Simulation summary

* Sc2IrCu [Fm-3m]: vdW-DF-cx DOS near EF (about ±0.2 eV) 0.582 states/eV per atom, average Fermi velocity 4.880 10⁵ m/s
* tetragonal Ag1 As2 Ga3 Te2 [P-4m2]: r2SCAN (remark: without LO-TO splitting) highest phonon wavenumber at q = 0 (without LO–TO splitting) 258 1/cm